Compound, Space group, Case, Theory, Result
InN5Sc2Y2, "Immm, No. 71", -, RS-DDH, calculated band gap 1.45 eV
Br6Rb3Y, "R-3, No. 148", -, HSE06+BSE, binding energy of the lowest direct exciton 1.777 eV; energy of the lowest bright exciton 4.141 eV; refractive index at 589 nm with excitons 1.854
InSiSr2, "C2, No. 5", -, MACE-MPA-0 (machine-learned potential), volume 32.1 Å³ per atom
Pb2Cd2S3Te, Cm, +0.8% uniaxial strain along [010], HSE06, volume 26.3 Å³ per atom